First-principles data

We ran r2SCAN meta-GGA on a (100) slab of L12 Cu3Al [No. 221] (outermost layer CuAl, subsurface 2 Cu) and found that its electron work function is 4.50 eV.
We ran r2SCAN meta-GGA on a (100) slab of Rh2CuGe [No. 225] (outermost layer 2 Rh, subsurface CuGe) and found that its electron work function is 4.42 eV.
We ran r2SCAN meta-GGA on a (001) slab of Co2FeAl [No. 123] (outermost layer Al, subsurface Co) and found that its electron work function is 3.78 eV.
We ran r2SCAN meta-GGA on the (103) surface of LaFe2Ge2 [I4/mmm] (ending in Fe over Ge) and found that its electron work function is 3.80 eV.
When the (010) surface of YFeNi4 [Cmmm] (ending in Ni over 2 Ni) is calculated with r2SCAN meta-GGA, the electron work function is 4.83 eV.
When a (001) slab of Y2Zn3Ge [No. 69] (outermost layer 2 Y, subsurface ZnGe) is calculated with r2SCAN meta-GGA, the electron work function is 2.67 eV.
We ran r2SCAN meta-GGA on a (10-11) slab of Fe7Co [No. 166] (outermost layer Fe, subsurface Fe, Fe and Co) and found that its electron work function is 3.89 eV.
We ran r2SCAN meta-GGA on the (101) surface of SrIr2Ge2 [I4/mmm] (ending in half a plane of Sr over Ir) and found that its electron work function is 2.78 eV.
When a (10-10) slab of CaIn2P2 [No. 194] (outermost layer In (out of InP), subsurface P (out of InP) and Ca) is calculated with r2SCAN meta-GGA, the electron work function is 3.45 eV.
We ran r2SCAN meta-GGA on a (110) slab of C15 CaPt2 (outermost layer Pt, subsurface CaPt) and found that its electron work function is 4.46 eV.
We ran r2SCAN meta-GGA on the (10-10) surface of TmCo4B [P6/mmm] (ending in CoB over 4 Co) and found that its electron work function is 5.12 eV.
We ran r2SCAN meta-GGA on a (130) slab of Ba3Pt2O7 [No. 9] (outermost layer Ba6O, subsurface 4 O) and found that its electron work function is 3.00 eV.